{"compound": "VCoNiSi3", "space_group": "R3m", "system": "(11-20) surface, 3.8 Å film", "method": "MACE-MPA-0 (machine-learned potential)", "E_surf [J/m2]": 1.6}
{"compound": "LaCuOSe", "space_group": "P4/nmm", "system": "(100) slab, 8.0 Å slab", "method": "r²SCAN+D4", "remark": "doubtful: it includes the strain energy of another functional's geometry", "E_surf [J/m2]": 0.9}
{"compound": "alpha-MnS", "space_group": "Fm-3m", "system": "(001) surface, 15.3 Å film", "method": "SevenNet-l3i5 (machine-learned potential)", "remark": "not the ground state", "E_surf [J/m2]": 0.2}
{"compound": "ZnO", "space_group": "F-43m", "system": "(110) surface, 6.4 Å film", "method": "PBEsol", "E_surf [J/m2]": 1.0}